| Crystal | Case | Functional | Remark | IP [eV] |
|---|---|---|---|---|
| P | freestanding sheet | PBE+D4 | - | 4.9 |
| Sn2SSe | freestanding sheet, uniaxial strain of +3.2% in the sheet plane, transverse to the shortest primitive vector, no Poisson relaxation | HSE06@PBE | - | 4.8 |
| GeSb2S4 | freestanding sheet | LDA | doubtful | 5.1 |
| Sb3ScSe2Te4 | freestanding sheet, same cell size and shape as Sb3GaSe2Te4 | GGA-PBE | doubtful | 4.8 |
| CdI2 | sheet | HSE06@PBE | - | 6.9 |
| SnS | freestanding sheet, same cell size and shape as PbS | HSE06@PBE | - | 4.9 |
| GaSbSe2Te | freestanding sheet, both in-plane lattice constants changed by +4.5% | GGA-PBEsol | doubtful | 5.7 |
| Hf2SSe3 | sheet, +1.5% biaxial strain in its plane | HSE06@PBE | - | 6.3 |